Computed values

## film of cubic NaBr (100) on trigonal TiS2 (0001)
r²SCAN+rVV10 results
ideal work of separation (W_sep): 0.238 J/m2
shortest film–substrate distance: 3.51 Å
interface dipole barrier: -0.104 eV

## film of hexagonal Ti2GaN (0001) on cubic Au (111), fit 2
r²SCAN+rVV10 results
ideal work of separation (W_sep): 4.58 J/m2
shortest film–substrate distance: 2.73 Å
contact potential V_c: -0.363 eV

## Ta2C (01−12) with a Pb (001) overlayer
r²SCAN+rVV10 results
separation work: 2.20 J/m2
W_ad (capped at 2γ_metal): 0.933 J/m2
equilibrium wetting angle θ_eq: 0 degrees
vertical distance across the interface: 1.92 Å

## film of orthorhombic Ta3S2 (010) on cubic ZrCoBi (110)
r²SCAN+rVV10 results
remark: this method failed a lab check: work of separation
ideal work of separation (W_sep): 1.25 J/m2

## In(101) on CeO2(110) (fluorite structure)
r²SCAN+rVV10 results
remark: this method failed a lab check: a work of adhesion's change between two substrates
separation work: 1.22 J/m2
W_ad (capped at 2γ_metal): 1.03 J/m2
equilibrium wetting angle θ_eq: 0 degrees

## film of hexagonal HfB2 (0001) on cubic TaN (100)
r²SCAN+rVV10 results
ideal work of separation (W_sep): 4.61 J/m2
shortest film–substrate distance: 2.12 Å
contact potential V_c: 1.71 eV

## film of cubic ScRh3 (111) on hexagonal BeO (0001)A
r²SCAN+rVV10 results
remark: this method failed a lab check: work of separation
ideal work of separation (W_sep): 2.03 J/m2

## film of tetragonal Cu2CdGeSe4 (001) on cubic AlAs (100)
r²SCAN+rVV10 results
ideal work of separation (W_sep): 1.43 J/m2
shortest film–substrate distance: 2.34 Å
interface dipole barrier: -1.15 eV